DFT results

HISS predicts that Fe replacing Hf (Fe_Hf) in monoclinic hafnium oxide in P2₁/c, #14 (overall spin moment 5 μB when the defect charge is -1, 4 μB when it is -2) (remark: from an extrapolated curve; such barriers missed their lab check, and real ones can be far lower) has a classical capture barrier from the configuration-coordinate curves (electron capture at charge -1) of 0.73 eV.
HISS predicts that Cr replacing Ga (Cr_Ga) in beta-gallium oxide (gallium site having 4 oxygen neighbours, mean distance 1.84 Å, excess of spin-up over spin-down worth 0 μB at charge +3 and 1 μB at charge +2) (remark: the host also self-traps holes; such barriers missed their lab check, and real ones can be far lower) has a classical capture barrier from the configuration-coordinate curves (hole capture at charge +2) of 0.11 eV and a Marcus capture barrier (hole capture at charge +2) of 0.11 eV.
DFT (r2SCAN) predicts that a Ga antisite on the Zn site adjacent to the O vacancy (Ga_Zn–V_O) in InGaZnO₄ (IGZO) in P2/m, #10 (ordered cations, at the O site with nearest neighbours 3 In + 1 Zn (d_avg = 2.12 Å), spin moment 0 μB in the +3 charge state and 1 μB in the +2 charge state) (remark: one charge is never the lowest (negative U); the pair isn't bound at some charges; from an extrapolated curve; such barriers missed their lab check, and real ones can be far lower) has a classical capture barrier from the configuration-coordinate curves (electron capture at charge +3) of 0.03 eV, a Marcus capture barrier (electron capture at charge +3) of 0.04 eV and a Marcus capture barrier (hole capture at charge +2) of 0.13 eV.
DD-r2SCAN gives Zr replacing Si (Zr_Si) in beta-silicon nitride (overall spin moment 1 μB when the defect charge is -1, 0 μB when it is -2) (remark: such barriers missed their lab check, and real ones can be far lower) a classical capture barrier from the configuration-coordinate curves (electron capture at charge -1) of 0.00 eV and a Marcus capture barrier (electron capture at charge -1) of 0.01 eV.